DFT results

YbZn2As2 in P-3m1, (10-10) surface, ending in half a plane of ZnAs over ZnAs and, on the other side, ending in half a plane of ZnAs over Yb | DFT-r2SCAN | surface energy γ̄ (mean of top and bottom surfaces): 1.12 J/m2 | directionally averaged mean tensile surface stress f: 0.7 N/m